First-principles data

| Compound | Space group | Functional | Volume [Å³ per atom] |
|---|---|---|---|
| InAlTe3 | No. 11 | rVV10 | 35.7 |